Relaxed structures from a DFT study of Ge on Sb's site at the Ga core of the 30° Shockley partial in GaSb (F-43m)

They can include metastable forms and reference structures, such as a clean host or a free molecule. Learned potentials proposed many of the starting structures, and made any amorphous part.

The defect in the dipole's cell (Ga288GeSb287, charge -1), relaxed in r2SCAN:
576
Lattice="23.1983 -21.2788 1.0439 21.9976 21.2788 -0.9209 0 0 17.3492" pbc="T T T"
Sb 13.516 10.182 -0.387
Ga 31.072 11.061 -0.311
Sb 18.608 6.635 -0.196
Sb 26.134 6.603 -0.158
Ga 21.121 7.507 -0.16
Ga 28.624 7.495 -0.218
Sb 28.59 10.149 -0.225
Sb 21.088 10.163 -0.175
Ga 23.595 11.043 -0.17
Ga 16.043 11.054 -0.248
Sb 16.068 13.719 -0.217
Ga 26.092 14.586 -0.163
Sb 23.716 3.075 -0.073
Ga 26.218 3.944 -0.083
Ga 18.679 3.981 -0.123
Sb 23.592 13.7 -0.132
Ga 18.592 14.595 -0.142
Sb 26.118 17.243 -0.083
Sb 18.655 17.254 -0.052
Ga 21.177 18.153 -0.024
Sb 21.354 -0.45 0.078
Ga 16.465 0.449 0.059
Ga 23.853 0.422 0.074
Sb 14.02 -0.481 0.15
Ga 14.037 -3.145 0.305
Ga 29.076 -3.083 0.271
Sb 31.686 -7.49 0.44
Sb 34.221 -3.872 0.437
Ga 11.608 -6.829 0.503
Ga 34.206 -6.556 0.536
Sb 11.627 -4.215 0.51
Sb 9.077 -7.585 0.642
Ga 6.606 -3.131 0.774
Ga 36.765 -3.034 0.932
Sb 6.648 -0.452 0.936
Ga 4.212 0.482 1.048
Sb 44.592 -0.458 1.184
Ga 42.115 0.445 1.25
Sb 4.564 3.124 1.306
Sb 36.916 -0.388 1.411
Ga 7.12 3.993 1.376
Sb 7.178 6.655 1.479
Ga 37.307 4.051 1.626
Sb 37.35 6.69 1.66
Ga 9.716 7.507 1.692
Sb 12.361 3.046 1.832
Sb 34.824 3.214 1.831
Ga 32.355 7.556 1.801
Sb 32.339 10.197 1.828
Ga 12.255 11.103 1.754
Sb 14.813 6.636 1.863
Sb 29.884 6.623 1.939
Sb 17.312 10.176 1.935
Sb 10.367 -0.674 2.006
Ga 14.87 3.976 1.95
Ga 29.935 3.965 2.019
Sb 22.378 6.618 2.017
Ga 17.333 7.516 1.957
Ga 24.881 7.497 2.007
Sb 24.843 10.153 1.994
Ga 27.341 11.033 1.952
Ga 19.829 11.051 1.991
Sb 19.84 13.71 2.03
Sb 27.331 13.686 1.986
Ga 22.35 14.594 2.049
Sb 27.47 3.028 2.08
Sb 19.948 3.089 2.069
Ga 22.455 3.963 2.084
Sb 22.4 17.252 2.137
Ga 24.906 18.151 2.114
Sb 25.178 -0.444 2.224
Sb 32.485 -0.426 2.163
Ga 20.104 0.439 2.245
Sb 17.613 -0.45 2.289
Ga 12.736 0.439 2.263
Ga 27.721 0.36 2.34
Sb 20.259 -18.167 2.385
Ga 22.762 -17.264 2.35
Sb 22.831 -14.608 2.43
Ga 25.341 -13.719 2.442
Ga 22.831 -6.635 2.441
Sb 22.775 -3.984 2.37
Ga 17.755 -3.103 2.396
Ga 25.276 -3.093 2.387
Ga 17.843 -13.709 2.496
Sb 17.85 -11.059 2.521
Sb 25.368 -11.062 2.473
Ga 20.348 -10.174 2.473
Ga 27.882 -10.176 2.519
Sb 20.329 -7.522 2.456
Sb 27.876 -7.519 2.494
Ga 15.312 -6.662 2.537
Sb 15.273 -4.008 2.483
Sb 30.331 -3.953 2.503
Ga 32.842 -3.042 2.523
Ga 30.386 -6.61 2.58
Ga 10.336 -3.263 2.616
Sb 32.939 -11.092 2.686
Ga 12.845 -10.224 2.663
Sb 12.833 -7.581 2.695
Sb 35.473 -7.497 2.741
Ga 34.783 0.703 2.674
Ga 7.824 -6.715 2.828
Sb 7.84 -4.071 2.888
Ga 38.006 -6.651 2.984
Ga 8.111 0.454 2.995
Sb 38.059 -3.99 3.074
Ga 40.607 -3.127 3.17
Sb 3.047 -0.458 3.221
Ga 0.574 0.456 3.288
Sb 40.878 -0.471 3.403
Ga 38.407 0.391 3.507
Sb 8.431 3.071 3.53
Sb 38.533 3.083 3.737
Ga 36.101 7.551 3.848
Ga 10.999 3.888 3.924
Sb 10.995 6.579 3.894
Ga 33.602 4.152 3.99
Sb 33.582 6.764 3.981
Ga 13.517 7.504 4.005
Sb 13.516 10.182 3.951
Ga 31.091 11.051 4.022
Sb 18.602 6.628 4.143
Ga 28.634 7.511 4.112
Sb 28.597 10.164 4.11
Ga 16.04 11.062 4.091
Sb 16.058 13.729 4.125
Sb 16.154 3.09 4.162
Sb 31.197 3.051 4.157
Ga 18.672 3.971 4.217
Ga 26.225 3.958 4.227
Sb 26.142 6.615 4.169
Ga 21.115 7.505 4.177
Sb 21.088 10.162 4.161
Ga 23.596 11.045 4.167
Sb 23.603 13.704 4.204
Ga 18.582 14.596 4.202
Ga 26.107 14.592 4.173
Ga 31.113 0.346 4.316
Sb 23.727 3.076 4.257
Sb 18.636 17.255 4.298
Sb 26.156 17.253 4.25
Ga 21.155 18.151 4.32
Sb 21.402 -0.45 4.397
Ge 28.824 -0.449 4.399
Ga 16.297 0.445 4.428
Ga 23.896 0.419 4.375
Sb 23.996 -18.159 4.512
Ga 26.517 -17.257 4.527
Ga 21.513 -3.102 4.528
Sb 13.794 -0.476 4.545
Ga 19.014 -17.272 4.573
Sb 19.081 -14.614 4.645
Sb 26.593 -14.6 4.614
Ga 21.58 -13.72 4.608
Sb 21.6 -11.062 4.639
Ga 24.106 -10.171 4.637
Sb 24.096 -7.515 4.618
Ga 19.075 -6.644 4.626
Ga 26.605 -6.618 4.644
Sb 19.02 -3.991 4.562
Sb 26.576 -3.965 4.562
Ga 14.01 -3.126 4.646
Ga 29.039 -2.898 4.588
Ga 29.117 -13.717 4.68
Sb 29.155 -11.054 4.702
Ga 16.6 -10.184 4.701
Sb 16.581 -7.534 4.691
Sb 14.115 -11.092 4.796
Ga 31.68 -10.166 4.825
Sb 31.693 -7.491 4.769
Ga 11.546 -6.653 4.849
Sb 34.234 -3.872 4.766
Ga 34.214 -6.554 4.868
Sb 11.523 -3.982 4.863
Sb 9.071 -7.578 4.979
Ga 6.667 -3.143 5.105
Ga 36.803 -3.081 5.247
Sb 6.915 -0.476 5.212
Ga 34.87 0.689 5.185
Ga 4.414 0.455 5.338
Sb 44.505 -0.458 5.555
Ga 42.026 0.448 5.635
Sb 4.593 3.113 5.632
Sb 37.165 -0.462 5.693
Ga 7.135 3.985 5.694
Sb 7.19 6.649 5.803
Ga 37.333 4.056 5.921
Sb 37.359 6.694 5.993
Ga 9.722 7.506 6.022
Sb 34.865 3.192 6.077
Ga 12.255 11.105 6.09
Sb 12.322 3.028 6.189
Sb 14.8 6.62 6.206
Ga 32.348 7.569 6.182
Sb 32.337 10.207 6.187
Ga 14.85 3.953 6.295
Ga 29.928 3.972 6.289
Sb 29.879 6.63 6.274
Ga 17.324 7.506 6.295
Ga 24.884 7.495 6.336
Sb 24.842 10.15 6.331
Sb 17.309 10.168 6.269
Ga 19.828 11.044 6.327
Ga 27.34 11.029 6.291
Sb 27.325 13.68 6.331
Sb 32.703 -0.382 6.38
Ga 27.664 0.37 6.388
Sb 27.461 3.045 6.395
Sb 19.954 3.089 6.403
Ga 22.459 3.964 6.409
Sb 22.381 6.619 6.35
Sb 19.844 13.704 6.362
Ga 22.355 14.593 6.38
Ga 24.916 18.157 6.437
Ga 20.131 0.439 6.538
Sb 22.409 17.251 6.463
Sb 17.648 -0.454 6.56
Sb 25.142 -0.445 6.569
Sb 20.243 -18.165 6.727
Ga 22.751 -17.262 6.693
Sb 22.774 -3.984 6.711
Ga 17.758 -3.107 6.719
Ga 25.275 -3.095 6.698
Sb 22.825 -14.606 6.77
Ga 17.85 -13.706 6.827
Ga 25.335 -13.71 6.781
Sb 25.369 -11.053 6.809
Ga 20.35 -10.173 6.813
Sb 20.327 -7.521 6.799
Sb 27.887 -7.506 6.824
Ga 22.829 -6.636 6.779
Sb 15.277 -4.011 6.803
Sb 30.353 -3.928 6.765
Ga 32.869 -3.006 6.848
Ga 12.569 0.422 6.765
Sb 17.852 -11.056 6.861
Ga 27.886 -10.165 6.857
Ga 15.319 -6.665 6.862
Ga 30.401 -6.589 6.9
Sb 32.941 -11.093 7.02
Ga 12.846 -10.227 6.963
Sb 12.837 -7.585 6.96
Sb 35.468 -7.496 7.08
Ga 10.306 -3.259 7.142
Ga 7.818 -6.727 7.173
Ga 37.998 -6.647 7.335
Sb 7.816 -4.086 7.262
Sb 38.04 -3.984 7.439
Ga 40.583 -3.116 7.52
Sb 3.103 -0.451 7.481
Ga 7.938 0.481 7.501
Ga 0.626 0.457 7.564
Sb 10.29 -0.666 7.754
Sb 40.761 -0.452 7.798
Ga 38.272 0.48 7.942
Sb 8.392 3.093 7.887
Sb 38.505 3.14 8.087
Sb 10.984 6.585 8.235
Ga 36.103 7.561 8.182
Ga 10.977 3.899 8.274
Ga 33.631 4.001 8.298
Sb 33.621 6.66 8.305
Ga 13.511 7.505 8.344
Sb 13.516 10.182 8.287
Ga 28.625 7.496 8.45
Sb 28.591 10.149 8.449
Ga 16.043 11.054 8.427
Ga 31.073 11.061 8.363
Ga 31.393 0.461 8.543
Sb 16.174 3.087 8.498
Sb 31.168 3.11 8.474
Ga 18.679 3.981 8.549
Sb 18.608 6.636 8.478
Sb 26.134 6.606 8.506
Ga 21.121 7.507 8.512
Sb 21.088 10.164 8.499
Ga 23.595 11.042 8.505
Sb 16.069 13.719 8.457
Sb 23.592 13.7 8.544
Ga 18.592 14.595 8.532
Ga 26.092 14.586 8.512
Sb 28.894 -0.442 8.649
Sb 23.715 3.079 8.595
Ga 26.216 3.948 8.553
Sb 26.118 17.243 8.592
Sb 18.655 17.254 8.621
Sb 21.355 -0.45 8.743
Ga 16.465 0.449 8.734
Ga 23.854 0.425 8.711
Ga 21.178 18.152 8.65
Sb 24.007 -18.159 8.84
Sb 14.021 -0.481 8.826
Ga 19.012 -17.268 8.918
Ga 26.528 -17.259 8.852
Sb 26.599 -14.602 8.941
Ga 21.577 -13.72 8.948
Sb 19.006 -3.987 8.901
Sb 26.562 -3.976 8.89
Ga 21.502 -3.102 8.864
Ga 29.079 -3.082 8.922
Sb 19.076 -14.61 8.985
Ga 29.125 -13.728 9.01
Sb 21.602 -11.063 8.976
Sb 29.157 -11.061 9.035
Ga 16.59 -10.185 9.039
Ga 24.108 -10.174 8.975
Sb 16.566 -7.533 9.031
Sb 24.099 -7.519 8.953
Ga 19.062 -6.641 8.965
Ga 26.609 -6.63 8.977
Ga 14.037 -3.145 8.98
Sb 14.093 -11.067 9.134
Sb 31.686 -7.489 9.099
Sb 34.221 -3.872 9.102
Ga 31.679 -10.167 9.158
Ga 11.608 -6.829 9.177
Ga 34.206 -6.556 9.209
Sb 11.627 -4.215 9.185
Sb 9.077 -7.584 9.317
Ga 6.606 -3.131 9.449
Ga 36.764 -3.037 9.604
Sb 6.648 -0.452 9.61
Ga 4.211 0.482 9.723
Sb 44.593 -0.458 9.858
Ga 42.117 0.445 9.922
Sb 4.564 3.124 9.98
Ga 7.12 3.993 10.05
Sb 36.93 -0.391 10.084
Sb 7.178 6.655 10.153
Ga 37.311 4.052 10.299
Sb 37.351 6.691 10.333
Ga 9.716 7.507 10.366
Ga 12.255 11.102 10.428
Sb 12.362 3.047 10.507
Sb 34.827 3.217 10.501
Sb 14.813 6.636 10.538
Ga 32.357 7.559 10.473
Sb 32.339 10.199 10.503
Ga 14.87 3.976 10.625
Sb 29.885 6.627 10.611
Ga 17.333 7.516 10.632
Sb 17.312 10.176 10.61
Ga 27.341 11.032 10.626
Sb 10.367 -0.674 10.682
Sb 19.948 3.089 10.742
Sb 27.465 3.078 10.738
Ga 29.95 3.968 10.674
Sb 22.378 6.619 10.69
Ga 24.883 7.492 10.677
Sb 24.844 10.149 10.668
Ga 19.829 11.051 10.666
Sb 19.84 13.71 10.705
Sb 27.33 13.685 10.661
Ga 22.351 14.593 10.724
Sb 32.514 -0.437 10.801
Ga 27.636 0.422 10.825
Ga 22.453 3.965 10.751
Sb 22.4 17.252 10.812
Ga 24.906 18.151 10.789
Sb 25.138 -0.455 10.884
Ga 12.737 0.439 10.939
Ga 20.109 0.439 10.913
Ga 22.762 -17.264 11.024
Sb 22.775 -3.985 11.042
Ga 25.281 -3.107 11.041
Sb 17.617 -0.449 10.963
Sb 20.259 -18.167 11.058
Sb 22.831 -14.609 11.104
Ga 25.341 -13.72 11.115
Sb 25.368 -11.063 11.146
Ga 20.349 -10.174 11.147
Sb 20.33 -7.521 11.13
Ga 22.832 -6.638 11.112
Sb 30.351 -3.974 11.144
Ga 17.757 -3.103 11.07
Ga 17.844 -13.708 11.17
Sb 17.851 -11.058 11.196
Ga 27.883 -10.179 11.192
Sb 27.877 -7.522 11.164
Ga 15.313 -6.662 11.211
Ga 30.393 -6.631 11.247
Sb 15.274 -4.007 11.158
Ga 32.861 -3.052 11.202
Ga 12.846 -10.224 11.337
Ga 10.336 -3.264 11.291
Ga 34.801 0.703 11.337
Sb 32.939 -11.091 11.357
Sb 12.834 -7.58 11.37
Sb 35.474 -7.498 11.413
Ga 7.824 -6.716 11.503
Sb 7.84 -4.072 11.563
Ga 38.007 -6.652 11.658
Sb 38.061 -3.991 11.746
Ga 8.11 0.455 11.669
Ga 40.609 -3.128 11.844
Sb 3.047 -0.458 11.896
Ga 0.573 0.456 11.963
Sb 40.886 -0.472 12.077
Ga 38.418 0.392 12.18
Sb 8.431 3.071 12.205
Sb 38.535 3.084 12.411
Ga 36.107 7.556 12.522
Ga 10.999 3.888 12.599
Sb 10.994 6.58 12.568
Sb 13.516 10.182 12.626
Ga 33.622 4.164 12.663
Sb 33.586 6.773 12.655
Ga 13.516 7.503 12.68
Ga 31.091 11.05 12.697
Sb 16.155 3.09 12.837
Sb 31.206 3.084 12.833
Sb 18.602 6.628 12.817
Sb 26.143 6.615 12.846
Ga 28.636 7.509 12.787
Sb 21.088 10.162 12.836
Sb 28.597 10.162 12.785
Ga 23.598 11.041 12.842
Ga 16.04 11.062 12.766
Sb 16.058 13.728 12.8
Ga 26.107 14.592 12.848
Sb 23.718 3.082 12.933
Ga 18.673 3.971 12.892
Ga 26.213 3.958 12.905
Ga 21.116 7.504 12.852
Sb 23.604 13.701 12.879
Ga 18.582 14.596 12.877
Sb 26.155 17.253 12.925
Ga 23.891 0.43 13.05
Ga 31.278 0.4 12.987
Sb 18.636 17.254 12.973
Ga 21.155 18.151 12.995
Sb 21.401 -0.451 13.072
Sb 28.805 -0.455 13.069
Ga 16.301 0.445 13.103
Sb 23.995 -18.159 13.187
Ga 19.016 -17.272 13.247
Ga 26.517 -17.258 13.201
Sb 19.022 -3.99 13.236
Sb 26.546 -3.992 13.24
Ga 21.516 -3.103 13.203
Sb 13.796 -0.475 13.22
Sb 19.081 -14.614 13.319
Sb 26.593 -14.601 13.288
Ga 21.58 -13.722 13.282
Sb 21.598 -11.065 13.313
Ga 24.104 -10.179 13.311
Sb 24.089 -7.524 13.292
Ga 19.076 -6.643 13.301
Ga 26.601 -6.645 13.319
Ga 14.01 -3.126 13.321
Ga 29.055 -3.098 13.28
Ga 29.117 -13.719 13.355
Sb 29.155 -11.055 13.377
Ga 16.602 -10.182 13.376
Sb 16.582 -7.532 13.365
Sb 31.696 -7.497 13.443
Sb 34.244 -3.878 13.442
Sb 14.117 -11.089 13.471
Ga 31.682 -10.172 13.5
Ga 11.546 -6.654 13.524
Ga 34.218 -6.562 13.543
Sb 11.523 -3.982 13.537
Sb 9.071 -7.578 13.654
Ga 6.666 -3.143 13.78
Ga 34.894 0.697 13.849
Ga 36.812 -3.082 13.922
Sb 6.914 -0.476 13.887
Ga 4.413 0.455 14.013
Sb 44.506 -0.458 14.23
Ga 42.027 0.448 14.312
Sb 4.592 3.113 14.307
Sb 37.179 -0.463 14.367
Ga 7.135 3.985 14.369
Sb 7.19 6.649 14.478
Ga 37.338 4.057 14.596
Sb 37.361 6.695 14.668
Ga 9.722 7.506 14.698
Sb 34.87 3.195 14.754
Ga 12.255 11.103 14.766
Sb 12.322 3.028 14.864
Sb 14.8 6.62 14.881
Ga 32.35 7.569 14.859
Sb 17.309 10.168 14.944
Sb 32.337 10.206 14.862
Ga 14.85 3.953 14.97
Ga 29.941 3.972 14.985
Sb 22.381 6.619 15.027
Sb 29.879 6.63 14.952
Ga 17.324 7.506 14.969
Ga 24.886 7.489 15.018
Sb 24.843 10.146 15.008
Ga 19.828 11.044 15.001
Ga 27.34 11.027 14.966
Sb 19.844 13.703 15.037
Sb 27.325 13.679 15.005
Sb 32.746 -0.376 15.093
Sb 19.954 3.089 15.079
Sb 27.458 3.078 15.086
Ga 22.458 3.964 15.094
Ga 22.355 14.592 15.054
Sb 22.409 17.251 15.138
Ga 24.916 18.157 15.112
Sb 17.651 -0.454 15.236
Ga 20.135 0.439 15.218
Ga 27.586 0.423 15.247
Sb 25.102 -0.458 15.258
Sb 20.243 -18.165 15.402
Ga 22.751 -17.263 15.368
Sb 22.825 -14.606 15.445
Sb 22.771 -3.987 15.389
Ga 17.759 -3.107 15.394
Ga 25.276 -3.109 15.395
Ga 12.57 0.422 15.439
Ga 17.852 -13.705 15.503
Ga 25.335 -13.712 15.456
Sb 17.853 -11.056 15.536
Sb 25.368 -11.055 15.485
Ga 20.35 -10.173 15.488
Ga 27.886 -10.171 15.534
Sb 20.327 -7.521 15.474
Sb 27.886 -7.511 15.505
Ga 15.319 -6.665 15.536
Ga 22.829 -6.639 15.457
Sb 15.277 -4.011 15.477
Sb 30.373 -3.953 15.484
Ga 32.888 -3.013 15.525
Ga 12.846 -10.227 15.638
Sb 12.837 -7.586 15.634
Ga 30.407 -6.615 15.583
Sb 32.941 -11.093 15.698
Sb 35.469 -7.497 15.758
Ga 7.818 -6.728 15.848
Ga 10.305 -3.259 15.816
Sb 7.816 -4.087 15.937
Ga 37.999 -6.648 16.011
Sb 38.041 -3.985 16.117
Ga 40.584 -3.116 16.196
Sb 3.103 -0.451 16.156
Ga 0.626 0.457 16.24
Ga 7.937 0.481 16.175
Sb 10.29 -0.667 16.428
Sb 40.76 -0.451 16.475
Ga 38.27 0.48 16.624
Sb 8.392 3.093 16.561
Sb 38.506 3.14 16.764
Ga 10.977 3.899 16.948
Sb 10.984 6.585 16.91
Ga 36.103 7.56 16.857
Ga 33.631 3.999 16.977
Sb 33.621 6.659 16.981
Ga 13.51 7.505 17.018
Ga 31.396 0.46 17.242
Sb 16.173 3.087 17.173
Sb 31.169 3.109 17.168
Sb 28.9 -0.436 17.408
Sb 24.007 -18.159 17.515
Ga 26.528 -17.26 17.527
Ga 21.501 -3.102 17.545
Ga 19.012 -17.268 17.593
Sb 26.599 -14.603 17.617
Ga 21.577 -13.72 17.623
Sb 24.098 -7.519 17.63
Ga 19.061 -6.641 17.641
Sb 19.005 -3.987 17.576
Sb 26.56 -3.976 17.584
Sb 19.076 -14.61 17.661
Ga 29.125 -13.728 17.685
Sb 21.601 -11.063 17.652
Sb 29.156 -11.061 17.713
Ga 16.59 -10.186 17.714
Ga 24.107 -10.174 17.651
Sb 16.566 -7.533 17.706
Ga 26.608 -6.63 17.657
Sb 14.093 -11.068 17.809
Ga 31.679 -10.167 17.838
